First-principles data

At the HSE06 level, Ag2ZnSiS4 (space group I-4) shows a calculated minimum direct band gap of 3.02 eV and a calculated band gap including spin-orbit coupling of 2.86 eV. In the lab, Ag2ZnSiS4 (monoclinic, Pc) shows a band gap of 3.28 eV (direct).
At the HSE06 level, OsAl3 (space group P42/mnm) shows a calculated minimum direct band gap of 1.44 eV.